DFT results

formula & space group & system & theory & remark & total energy with respect to the C2/m-ordered phase [meV atom⁻¹] \\
\hline
PbSnTe$_{2}$ & C2/m, monoclinic & - & DFT (LDA) & doubtful: it includes the strain energy of another functional's geometry & 0.331 \\
Co$_{2}$PdSe$_{4}$ & P1, triclinic & Cm ordering & SOGGA & doubtful: it includes the strain energy of another functional's geometry & 36.12 \\
In$_{2}$BiSe & Imma, orthorhombic & - & DFT-PBEsol & doubtful & 18.68 \\
HfTiSe$_{4}$ & Cm, monoclinic & - & BEEF-vdW & doubtful: it includes the strain energy of another functional's geometry & -0.552 \\
Sc$_{2}$InGa$_{2}$N$_{5}$ & P1, triclinic & - & DFT-r2SCAN & doubtful: it includes the strain energy of another functional's geometry & 2.265 \\
Ca$_{2}$MgTl$_{4}$Al$_{2}$ & P1, triclinic & - & PET-OMAD-S (machine-learned potential) & - & 14.72 \\
TaNb$_{2}$MoC$_{4}$ & P1, triclinic & P1 ordering & PET-MAD-S 1.6 (machine-learned potential) & doubtful: the cells may differ in a second way, such as a distortion that only some of them made, so their differences needn't come from the stated change & -12.04 \\
HfTa2AlC4 & P1 & P1 order with 50% unlike pairs & rMS-RPBEl & doubtful: it includes the strain energy of another functional's geometry & -1.758 \\
CdClI & P-1, triclinic & Cm-type order, 58% pairs of dissimilar atoms & rev-vdW-DF2 & - & 13.61 \\
SnGe3P4 & Pm & - & PET-OMAD-S+D3(BJ) (machine-learned potential) & - & 5.487 \\
Cu$_{2}$ZnSnO$_{4}$ & P1, triclinic & - & BLYP & doubtful: it includes the strain energy of another functional's geometry & 18.60 \\
V$_{10}$NbW & C2/m, monoclinic & Immm ordering & BEEF-vdW & doubtful: it includes the strain energy of another functional's geometry & -0.900 \\
HfSnSe4 & P-1 & P-1 order with 58% unlike pairs & rVV10 & - & -3.923 \\
WOBr$_{2}$I$_{2}$ & P1, triclinic & - & rev-vdW-DF2 & - & 5.411 \\
Cd$_{2}$Sn$_{2}$HgTe$_{5}$ & P-1, triclinic & P-1-type order, 56% pairs of dissimilar atoms & vdW-DF2 & doubtful: it includes the strain energy of another functional's geometry & -0.170 \\
HfPtSe$_{4}$ & P1, triclinic & Cm-type order, 33% pairs of dissimilar atoms & DFT (LDA) & doubtful: it includes the strain energy of another functional's geometry & 0.128 \\